DFT results

Formula; Symmetry; Case; Functional; Remark; Result
orthorhombic Nb14RuPt; Cmmm, #65; neutral antisite Pt on the Nb sublattice (PtNb) (site 2 of 6), 32-atom supercell; LDA; -; density of states within about 0.4 eV of the Fermi level 0.852 states/eV per atom
orthorhombic TaNbMnB4; Imm2, #44; -; PBEsol; -; energy of formation -0.71 eV per atom
tetragonal Ta2VW3(110) slab; P4/mmm, #123; slab thickness = 6.7 Å; HSE06; doubtful: it includes the strain energy of another functional's geometry; surface energy 3.29 J/m²
Hf2Ti2Se5Te3; Pm; sheet, 1 layer; LDA; doubtful; work function 5.20 eV
orthorhombic Ir5Pt(100) slab; Cmmm, #65; slab thickness = 5.8 Å; r2SCAN; -; "mean distance to the nearest neighbour 2.649 Å; distance between the film's outermost nuclei 3.744 Å; shortest distance between two atoms 2.634 Å"
orthorhombic Ag2SnSiTe4; Fmm2, #42; neutral native Ag interstitial (Ag(i)), 32-atom supercell; HSE06; -; "calculated widest gap near the Fermi level 0.914 eV; calculated gap between filled and empty levels 0.000 eV"
orthorhombic NiV2O6 (nickel metavanadate); Amm2, #38; substitutional N impurity at the O site (N(O)) (2-fold site), 4.17% N doping; r2SCAN; -; "lattice constant a 5.146 Å; lattice constant b 5.370 Å; lattice constant c 9.278 Å; mean distance from the doped site to its nearest neighbour 1.690 Å; change in volume per atom 0.011 %"
tetragonal Hf2TiO6; P42/mnm, #136; -; MACE-MPA-0 (machine-learned potential); -; "shear modulus (Hill average) 99.32 GPa; Young's modulus (Hill average) 256.7 GPa; elastic constant C11 256.5 GPa; elastic constant C12 173.9 GPa; elastic constant C13 144.9 GPa; elastic constant C33 450.1 GPa"
cubic ZrPtIn(110) slab; F-43m, #216; slab thickness = 6.7 Å; HSE06; -; density of states within about 0.2 eV of the Fermi level 0.850 states/eV per atom
trigonal Sc2AuGa3(11-20) slab; P3m1, #156; slab thickness = 6.5 Å; PBEsol; -; density of states within about 0.2 eV of the Fermi level 0.833 states/eV per atom
orthorhombic Ni5CuAu3; Imm2, #44; -; PBEsol; -; "density 13.72 g/cm³; mean distance to the nearest neighbour 2.486 Å; lattice constant a 3.730 Å; lattice constant b 7.868 Å; lattice constant c 7.818 Å; mean distance from Cu to its 12 nearest neighbours 2.630 Å"
orthorhombic BaAg2VS4(010) slab; I222, #23; slab thickness = 3.5 Å; EV93; -; largest spin moment on one atom 0.992 μB
monoclinic PtNi2Cu3(010) slab; Cm, #8; slab thickness = 5.2 Å; PBEsol; -; "mean distance to the nearest neighbour 2.397 Å; distance between the film's outermost nuclei 4.126 Å; shortest distance between two atoms 2.247 Å"
hexagonal MgCuAs(11-20) slab; P63mc, #186; slab thickness = 8.2 Å; HSE06; doubtful: it includes the strain energy of another functional's geometry; surface energy 0.83 J/m²
rhombohedral Sc4Ru2ZnGa; R-3m, #166; substitutional Al impurity at the Zn site (AlZn), 1/4 substitution; SG4; -; density of states within about 0.4 eV of the Fermi level 0.560 states/eV per atom
tetragonal Ta4Ru(100) slab; I4/m, #87; slab thickness = 3.6 Å; HSE06; doubtful: it includes the strain energy of another functional's geometry; surface energy 3.07 J/m²
Cd5S2Se3; Imm2; (100) surface, 8.5 Å film; BEEF-vdW; doubtful: it includes the strain energy of another functional's geometry; surface energy 0.35 J/m²
hexagonal EuCdSn(10-10) slab; P63mc, #186; slab thickness = 4.2 Å; LDA+U+SOC; -; "largest spin moment on one atom 6.740 μB; largest orbital moment on one atom, in size 0.019 μB"
Zr8ZnCd3O2; P1; -; HSE06; -; "density of states within about 0.4 eV of the Fermi level 0.581 states/eV per atom; energy of mixing from Zr4Zn2O and Zr4Cd2O in the C2/m structure 12.33 meV/atom"
Rh3Zn2Sb; P-3m1; -; SCAN+rVV10; -; density of states within about 0.2 eV of the Fermi level 0.519 states/eV per atom
rhombohedral Ta3Nb3Co7; R3m, #160; -; r2SCAN; -; "lattice constant a 4.833 Å; lattice constant c 25.91 Å"
tetragonal TiRhAl5; P4/mmm, #123; -; mBEEF; -; density of states within about 0.4 eV of the Fermi level 0.365 states/eV per atom
rhombohedral Eu3B2O6; R-3c, #167; substitutional Al impurity at the B site (AlB), 1/8 substitution; HSE06; -; "calculated widest gap near the Fermi level 1.906 eV; calculated gap between filled and empty levels 0.135 eV; net spin moment of the cell 82 μB; largest spin moment on one atom 6.762 μB"
tetragonal NbRu2Cu; P4/mmm, #123; neutral antisite Cu on the Nb sublattice (CuNb), supercell size: 32 atoms, reference: pure elements; r2SCAN; -; defect formation energy 2.39 eV